Calculated properties

ScIn6AlN8 (C2/m); HSE06; computed widest gap near the Fermi level 1.675 eV; computed gap between filled and empty levels 1.675 eV
triclinic CrW2TeO12 (No. 1), neutral W vacancy (5-fold site), 32 atoms/cell; GGA-PBEsol (remark: doubtful); computed widest gap near the Fermi level 0.688 eV